DFT results

We ran r2SCAN on Ni3Rh3Ga2 (Pmmm) and found that its number of 3d electrons per nickel atom in filled states is 8.7, its Ni 3d-band center vs. E_F (occupied states) is -1.95 eV, its number of 4d electrons per rhodium atom in filled states is 8.4, its Rh 4d-band center vs. E_F (occupied states) is -2.82 eV, its number of 4s electrons per gallium atom in filled states is 1.1 and its Ga 4s-band center vs. E_F (occupied states) is -7.65 eV.

When In2Ti3Mg3 (Pm, No. 6) is calculated with r2SCAN, the number of 3d electrons per titanium atom in filled states is 3.0, the Ti 3d-band center vs. E_F (occupied states) is -1.28 eV, the number of 5s electrons per indium atom in filled states is 1.4, the In 5s-band center vs. E_F (occupied states) is -6.11 eV, the number of 5p electrons per indium atom in filled states is 3.2 and the In 5p-band center vs. E_F (occupied states) is -2.49 eV.

We ran r²SCAN+rVV10 on Rh3Rb8O8 (C2/m, No. 12) and found that its number of 4p electrons per rubidium atom in filled states is 6.0, its Rb 4p-band center vs. E_F (occupied states) is -11.27 eV, its number of 4d electrons per rhodium atom in filled states is 7.4, its Rh 4d-band center vs. E_F (occupied states) is -2.84 eV, its number of 2p electrons per oxygen atom in filled states is 5.0 and its O 2p-band center vs. E_F (occupied states) is -3.62 eV.

When La2Pd2Pt6P (Amm2) is calculated with r2SCAN, the number of 5d electrons per lanthanum atom in filled states is 2.0, the La 5d-band center vs. E_F (occupied states) is -3.36 eV, the number of 4f electrons per lanthanum atom in filled states is 0.2, the La 4f-band center vs. E_F (occupied states) is -2.36 eV, the number of 4d electrons per palladium atom in filled states is 9.2 and the Pd 4d-band center vs. E_F (occupied states) is -3.39 eV.